Computed values

Interstitial He in Ni2Si (Pnma) (under 1 bar of He, if no compound forms) was studied in r²SCAN (remark: not checked against measurements), where its base-10 logarithm of the solid solubility of helium at 100 °C in atoms per matrix atom equals -72.3, its base-10 logarithm of the solid solubility of helium at 400 °C in atoms per matrix atom equals -43.2 and its base-10 logarithm of the solid solubility of helium at 800 °C in atoms per matrix atom equals -29.7.